When LiPt2Be in R-3m, rhombohedral is calculated with DFT-r2SCAN, the E_f is -0.6 eV atom⁻¹.

We ran DFT-r2SCAN on alpha-quartz beryllium fluoride in P3121, trigonal and found that its E_f is -3.5 eV atom⁻¹. As measured, it has a formation enthalpy of -1026.8 kJ/mol (quartz type, 298 K).

We ran r2SCAN+rVV10 on CsUVO6 in P21/c, monoclinic and found that its E_f is -3.0 eV atom⁻¹.

We ran DFT-r2SCAN on CaMoB4 in Cmmm and found that its E_f is -0.4 eV atom⁻¹.

When β-lead monoxide in Pbcm, orthorhombic is calculated with DFT-r2SCAN, the E_f is -1.2 eV atom⁻¹. In the lab, PbO (Pbcm) shows a formation enthalpy of -1.12 eV/atom (β, orthorhombic).

When LiCoP2Se6 in R3, rhombohedral is calculated with r2SCAN+rVV10, the E_f is -0.4 eV atom⁻¹.

When phosphorus trichloride in R-3, rhombohedral is calculated with r2SCAN+D4, the E_f is -0.8 eV atom⁻¹.

We ran r2SCAN+rVV10 on SrZnAs2 in P21/m, monoclinic and found that its E_f is -0.8 eV atom⁻¹.

When H5IO3 in Pc is calculated with r2SCAN+D4, the E_f is -0.9 eV atom⁻¹.

When NaCaP in Pnma, orthorhombic is calculated with DFT-PBEsol, the E_f is -0.8 eV atom⁻¹.

When Ac3BeAlS7 in P63, hexagonal is calculated with DFT-r2SCAN, the E_f is -2.0 eV atom⁻¹.

We ran r2SCAN+rVV10 on LaAsTe in Pnma, orthorhombic and found that its E_f is -1.5 eV atom⁻¹.

We ran DFT-r2SCAN on SrGa2Al2 in I4/mmm, tetragonal and found that its E_f is -0.4 eV atom⁻¹.

When Y3PbN in Pm-3m, cubic is calculated with DFT-r2SCAN, the E_f is -1.1 eV atom⁻¹.

When LaIr2Ge2 in I4/mmm, tetragonal is calculated with DFT-r2SCAN, the E_f is -0.9 eV atom⁻¹.

We ran r2SCAN+rVV10 on Zn3F7 in Pmmm, orthorhombic and found that its E_f is -2.3 eV atom⁻¹.